Compound, Case, Theory, Remark, "Gibbs energy of reaction ΔrG (25 °C, all partial pressures 1 bar) [eV]", "Gibbs energy of reaction ΔrG (400 °C, all partial pressures 1 bar) [eV]", "Gibbs energy of reaction ΔrG (900 °C, all partial pressures 1 bar) [eV]"
glassy GeSe, "reaction Ge-Ge + H2 → Ge-H + H-Ge of one molecule with one Ge-Ge bond, breaking one 2.7 Å bond picked to give a low-energy transition state, where the target Ge bonds to 3 Se and 1 Ge and the outgoing Ge to 2 Se and 2 Ge, making angles of 101°, 113° and 127° with the bond being broken", r2SCAN+rVV10, this method missed its lab check on reaction energies; a learned potential made the glass; other bonds change too, 0.93, 1.44, 2.11
amorphous Si-O-C network in which 9% of the atoms are C and none are H (model stoichiometry Si₄₂C₁₀O₆₄), "reaction Si-O + HBr → Si-Br + H-O of one molecule with one Si-O bond, a single typical 1.67 Å bond between the attacked Si (bound to 3 O, 1 C) and the leaving O (bound to 2 Si, bond angle 131°)", r2SCAN+rVV10, this method missed its lab check on reaction energies; the glass is a bond-switching model, 1.71, 2.31, 3.10